Simulation summary

- reaction Ti(CH3CH(CH3)O)2N* → Ti(CH3CH(CH3)O)N* + CH3CH(CH3)O* on N/Ti-terminated TiN(100): optB88-vdW//rev-vdW-DF2 (remark: this method puts whole depositions too far uphill) energy of reaction with all species adsorbed separately 1.44 eV
- baddeleyite (ZrO2), niobium substitutional on zirconium complexed with fluorine at an interstitial site (Nb(Zr)–F(i)), charge -1, spin 1/2, about C1 symmetry, nucleus: Zr with 7 O at 2.05 to 2.30 Å, 3.38 Å from the atom with the most spin: DD-PBE0 on HSE06 geometries atomic spin population (Voronoi partitioning) 0.003 electrons
- amorphous SiO2 with 4.1 OH per nm², band of the Hf-O stretch of OH bonded to Hf (one mode per cell) at the reacting site after the step (O)2Hf(NEtMe)2* + H2O → (O)2Hf(NEtMe)(OH)* + HNEtMe (earlier: Hf(NEtMe)4 binds at O-H and loses NEtMe as HNEtMe, then the grafted group loses NEtMe as HNEtMe to another O-H), 1.5 nm² cell: r²SCAN+rVV10 (remark: one small patch, and a learned potential made the glass; the product may have lower forms) mean bond length ⟨r⟩ of the stretching bonds 1.922 Å, Cartesian harmonic force constant k coupling the two atoms along their bond 25.2 eV/Å²
- hydroxylated monoclinic HfO2 (001) facet with 7.6 μ-OH groups per nm², surface O atom (bonded to 2 Hf, and to Zr of the adsorbate; 0.1 Å below the adsorbate-free surface's top heavy atom) beside reacted Zr(NMe2)4 (turned into C8H26N4Zr (with H2 from the slab, on O)), at a coverage of 0.95/nm²: r²SCAN on r²SCAN+rVV10 geometries (remark: other products may be lower) ground-state Bader charge of O -1.29 e, Bader charge on O in the core-hole state, including the charge of the hole -0.79 e
- rutile TiO2, rhenium substitutional on titanium (ReTi): DD-RSH-CAM (remark: this charge state isn't settled) nearest-neighbour Re–O distance, charge state 0 2.00 Å, distance of the Re atom from the lattice site, charge 0 0.00 Å
- 1L-WSe2, one impact of a neutral 25 eV Ar atom, normal impact on a slab at 0 K, aimed 0.1 Å off center in the widest gap between top atoms, with top Se atoms 1.81 and 1.94 Å off the incident axis, signed depth from the topmost host atom, negative outward: r²SCAN molecular dynamics (remark: one trajectory, not a mean) kinetic energy of the substrate at t = 223 fs 9.74 eV, kinetic energy of the substrate at t = 306.2 fs 7.18 eV
- HCOOH* → CHOH* + O* on Ru(0001) at a MeCp precoverage of 1.9 nm⁻², 1.59 nm² surface supercell: rev-vdW-DF2 d_TS(O-C), breaking bond 1.81 Å, modulus of the imaginary harmonic frequency of the transition structure on a rigid slab 297 1/cm, q_ads(TS), net Bader charge -0.74 e, E_ZPE(TS) − E_ZPE(IS) -0.02 eV
- hydroxylated w-ZnO(0001) with a bridging OH coverage of 5.6 nm⁻², C atom (bonded to H and 2 C, and to Zn of the surface) of intact adsorbed acetylacetone (enol), at a coverage of 0.92/nm²: r²SCAN+rVV10 (remark: the slab has an unscreened polarization field; at best metastable, as a reacted form is lower; a bond of the surface opens) carbon–hydrogen bond length 1.09 Å, length of the shortest carbon–carbon bond 1.42 Å, maximum C–C bond length 1.54 Å, interatomic distance of the C-Zn bond (adsorbate to substrate) 2.13 Å, perpendicular height above the outermost heavy atom of the adsorbate-free substrate 0.9 Å
- fluorinated α-Al2O3(0001) with 10.2 F/nm², ligand transfer F* + B(CH3)3 → CH3* + BF(CH3)2, which hands CH3 to a top Al atom (originally bonded to 2 O and 2 F), surface unit cell of 1.37 nm²: ωB97M-V//r²SCAN+rVV10 (remark: not checked against measurements; the starting site has a lower form) energy of the most strongly bound state found relative to the separated reactants -0.85 eV, reaction energy from the most strongly bound state found to the separated products 0.89 eV
- (100) ScF3 at the fivefold site, ligand transfer F* + Hacac → acac* + HF, which hands acac to a top Sc atom (originally bonded to 5 F), surface unit cell of 1.62 nm²: r²SCAN+rVV10 (remark: this method missed its lab check on barriers; a higher saddle may lie on the way; a lower path may exist; a more strongly bound state lies off this path) overall activation barrier including product desorption (maximum energy increase from any state to a subsequent one) 1.03 eV
- ordered Hf0.5Zr0.5O2 (Pc), aluminum substitutional on zirconium complexed with a nitrogen substitutional on oxygen (AlZr–NO), polar orthorhombic phase, Hf and Zr in alternate (001) planes, charge +3, at a 3-fold site of O, C1 symmetry, local vibrational mode: the highest of 2: RPBE at r²SCAN's lattice (remark: its lab check passed, but had no case like this) harmonic wavenumber ν̃ 1113 1/cm
- Ge(111)–H (one H per surface Ge) after uptake of 0.8 O per nm², removal of one surface atom as GeO(g), surface unit cell of 1.25 nm²: rev-vdW-DF2//r²SCAN+rVV10 (remark: not checked against measurements; an upper bound) removal energy at the easiest site found, with any ligands taken from the surface 3.31 eV
- product complex for the gas-phase ligand-exchange reaction WOF4 + GeH4 → WH(O)F3 + GeH3F, multiplicity: singlet: ωB97X-D3(BJ) d(W–F) for the bond broken by the reaction 2.37 Å, Mayer bond order for the tungsten–fluorine bond that undergoes cleavage in the reaction 0.17, d(Ge–H) for the bond broken by the reaction 3.83 Å, Mayer bond order for the germanium–hydrogen bond that undergoes cleavage in the reaction 0.00, separation of the tungsten and hydrogen atoms between which the reaction forms a bond 1.72 Å, MBO of the W–H bond that forms in the reaction 0.94
- gas-phase dissociative ionization e⁻ + CrO2H(NMe2) → Cr(O)H(NMe2) + O⁺ + 2 e⁻: CCSD(T)//ωB97X-D3(BJ) (remark: not checked against measurements; some of this molecule's thresholds have a large triples correction) thermochemical onset at 0 K 19.35 eV
- SiO2-capped Si0.75Ge0.25(001) pseudomorphically strained to silicon, Si atom (bonded to 1 H at 1.50 Å and 4 O at 1.68 to 1.76 Å; bonded to the added H; 3.3 Å into the amorphous SiO2 from the interface) at interstitial H (charge -1; 4.5 Å into the amorphous SiO2 from the interface) in a stack: PBEsol ΔSCF on HSE06 geometries (remark: atoms' shifts narrowly missed their lab check; one small model of the interface; the alloy is an ordered stand-in; the frozen core made Si's shifts 12% too large in test molecules) Si 2p core-level shift (CLS) referenced to the same atom in the defect-free cell -1.99 eV, initial-state part of the defect-induced Si 2p BE shift (same atom, with vs. without the defect) -1.76 eV, contribution of final-state screening to the silicon 2p XPS shift compared with the same atom without the defect -0.23 eV
- amorphous In-Ga-Zn oxide (In:Ga:Zn = 3:2:1), H atom (of a hydroxyl; nearest O at 1.007 and 1.60 Å; its O has Ga at 1.97 Å (which has 5 O), In at 2.22 Å (6 O), In at 2.36 Å (6 O)) at interstitial H (charge -1; as a hydroxyl; nearest metals Ga at 2.4 Å, In at 2.7 Å, Ga at 2.8 Å, Ga at 3.0 Å and Ga at 3.0 Å): DFT (r2SCAN) (remark: such values missed their lab check, which had only other elements; a learned potential made the glass; metals trap two of the electrons, and in HSE06 such forms are almost never as stable as charge +1) ²H quadrupolar coupling constant (C_Q) 0.177 MHz, quadrupolar asymmetry 0.10
- C54-type TiSi2(001), clean and reconstructed, after N adsorption at 15.3 nm⁻², surface unit cell of 1.57 nm²: r²SCAN+rVV10 (remark: a rebuilt layer, which a real surface needn't reach) vacuum level relative to the Fermi level 4.40 eV, work function shift with respect to the unmodified surface -0.10 eV
- diffusion of the interstitial C along the Σ3 (112)[1-10] symmetric tilt grain boundary in fluorite CoSi2: RPBE (remark: not checked against measurements; some host atoms leave their sites in the lowest form; the defect's lowest form includes an antisite, and might come apart) defect formation energy at the boundary minus that of the same defect in bulk CoSi2 -0.75 eV
- the product complex of the gas-phase protolysis Ru(CH2CHCH2)2(cod) + HI → Ru(CH2CHCH2)(cod)I + CH3CHCH2, singlet; cod: 1,5-cyclooctadiene: PBE0-D3(BJ)//ωB97X-D3(BJ) (remark: not checked against measurements) 298 K enthalpy referenced to the isolated reactants -87.1 kJ mol⁻¹
- diamond cubic Si, substitutional zinc complexed with chromium at an interstitial site (Zn(Si)–Cr(i)), S = 3/2 center, net charge +1, symmetry ~C3v: DD-PBE0 on HSE06 geometries (remark: may be spin-contaminated) total spin population on the Cr atoms 3.19 electrons, total spin population on the Si atoms -0.09 electrons, total spin population on the Zn atoms -0.10 electrons
- a-InGaZnO4 at a low density of 5.24 g/cm³, Zn atom (neighbours O at 1.84, 1.90, 2.04 and 2.16 Å; nearest metal In at 3.00 Å; 3.02 Å from the defect) at interstitial H (charge +1; as a hydroxyl; nearest metals Zn at 2.5 Å, In at 2.7 Å, Zn at 3.0 Å, Zn at 3.1 Å and Ga at 3.4 Å): LAK ΔSCF on r²SCAN geometries (remark: not checked against measurements; a learned potential made the glass; includes a lasting rearrangement of the glass; without the cell's charged background, about 0.2 eV higher per unit of positive charge) Zn 2p chemical shift in binding energy, referenced to the average of all Zn sites in the defect-free film -0.15 eV
- cubic diamond (C), substitutional aluminum complexed with substitutional aluminum (AlC–AlC), most stable geometry for each charge state: DFT (r2SCAN) P_min (q = 0), lowest principal value of the elastic dipole tensor P_ij (P > 0 for expansion) 19.3 eV, second-largest principal component of the elastic dipole tensor for charge state 0 (positive if the defect expands the lattice) 60.4 eV, maximum eigenvalue of the elastic dipole tensor P_ij for q = 0 (positive = expansive) 60.4 eV
- trigonal Ta2C (P-3m1), lithium diffusion by exchange with a vacancy, substituting for Ta, as a complex with a vacant Ta site: RPBE on r²SCAN geometries (remark: the same calculation in r2SCAN missed its lab check) extrinsic diffusion activation energy (fixed vacancy concentration) 2.52 eV
- first TS of the aqueous In(OH)2(H2O)-OIn(OH)2(H2O) + HCl reaction (In-O bond breaking, cluster model of In2O3), 3 further explicit waters, etchant at 1 mol/L, its parts already together, a path on which the metal first binds the new group; at this point: In-Cl forms: ωB97M-V/SMD//B3LYP-D4 Wiberg bond order between the central In and the leaving O 0.33, WBI of the forming In–Cl bond 0.25
- reaction SiH3CH3* → SiH2CH3* + H* on Si-terminated IrSi(011) (axes b < a < c) precovered with 2.5 CH2CHCH2 per nm², 1.57 nm² surface supercell: RPBE//rev-vdW-DF2 (remark: the reactant is unbound in this method, so this means little) forward activation barrier from the adsorbed reactant 0.87 eV
- the gas-phase dissociative ionization e⁻ + Co(MeCp)(C4H6) → Co(C4H6) + MeCp⁺ + 2 e⁻, ligand: butadiene: PBE0-D3(BJ)//ωB97X-D3(BJ) (remark: not checked against measurements; the double hybrid and the other functionals disagree; a ground state's spin is unsure) thermochemical onset at 0 K 11.53 eV
- amorphous oxide of In and Ga in the atomic ratio 1:5, random O atom, defects: none: r²SCAN with half a core hole (remark: such values missed their lab check; a learned potential made the glass) mean of 64 site-resolved O K-edge NEXAFS onsets (threshold of 0.25 Mb, spectra broadened by 1 eV and calibrated to the experimental peak of ZnO) 532.69 eV, O K-edge XANES onset energy (minimum across 64 sites, 0.25 Mb cross-section criterion, 1 eV broadening, energy scale aligned with the measured ZnO peak) 530.89 eV, O K-edge XANES onset energy (maximum across 64 sites, 0.25 Mb cross-section criterion, 1 eV broadening, energy scale aligned with the measured ZnO peak) 533.47 eV, variability (1 SD) of the O K-edge absorption threshold across 64 sites 0.52 eV, photon energy at which the O K-edge absorption cross-section rises to 0.25 Mb (mean of the 37 sites where the absorber is bonded to 3 Ga, 1 eV broadening, calibrated on the experimental ZnO peak) 532.93 eV, ⟨E_onset⟩ of O K-edge XAS over the 21 sites bound to 1 In and 2 Ga (σ = 0.25 Mb, 1 eV smearing, energy scale set by the measured ZnO peak) 532.40 eV
- vacant O site near the junction of HfSiO4 with the (001) surface of Si, 2.7 Å into the amorphous HfSiO4 from interface 1, the upper (001) face of Si against HfSiO4, total charge 0, reaction: the O vacancy + H2 → 2 H on its cations: HISS (remark: one path at one site in one model; an end point may not be fully relaxed; more than one step, with one saddle converged; not checked against measurements) forward activation energy 0.74 eV
- bare β-Ga2O3(010), etch step HBr(g) → Br (on 2 Ga) + H (on 1 O) (HBr splitting its H-Br bond, starting over Ga and O), 1.37 nm² cell: RPBE//r²SCAN+rVV10 (remark: not checked against measurements; the surface is metastable, as it has a lower form) energy change on forming the product from the separated reactants -1.97 eV, E_product,min − E_reactants for the same dissociation, product bonding not necessarily as written -2.05 eV
- amorphous In-Ga-Zn-O (In:Ga:Zn = 1:1:2), Zn atom (bonded to 4 O; 3.95 Å from the defect) at interstitial H (charge +1; as a hydroxyl; nearest metals Ga at 2.4 Å, Zn at 2.5 Å, Ga at 2.7 Å, Zn at 2.8 Å and In at 2.9 Å): HSE06 on r²SCAN geometries (remark: such values missed their lab check; a learned potential made the glass) ⁶⁷Zn quadrupolar coupling constant C_Q 24.9 MHz
- clean bixbyite-type In2O3(111), etch step *OH + *OH → *O + H2O(g) (H2O forming from OH and a neighbouring OH; once the site has reacted with 2 HF), 1.78 nm² supercell: rev-vdW-DF2//r²SCAN+rVV10 (remark: not checked against measurements; a better way to the gas may need less; the product is barely a minimum) desorption energy of the gas-phase product 1.15 eV
- O vacancy near the interface of orthorhombic HfO2(100) on amorphous SiO2, 5.0 Å into the amorphous SiO2 from interface 1, total charge 0, reaction: Si-Si + H2 → Si-H + H-Si: DFT (r2SCAN) (remark: one path at one site in one model; may include a change elsewhere in the stack; not checked against measurements) initial-state energy on the reaction path, measured from the bare neutral site and isolated H2 0.00 eV, apparent activation energy relative to the separated neutral site and gas-phase H2 2.01 eV, E_FS relative to neutral site + H2(g) -0.82 eV